First-principles data

Q: What does LDA give for Nb2PbSn2TiZr3 (Amm2, no. 38) (remark: doubtful: it includes the strain energy of another functional's geometry)?
A: The energy relative to the composition-weighted average of Zr3Ti3Sn2Pb and Zr3Nb3Sn2Pb in their P-62m forms is -13.87 meV atom⁻¹.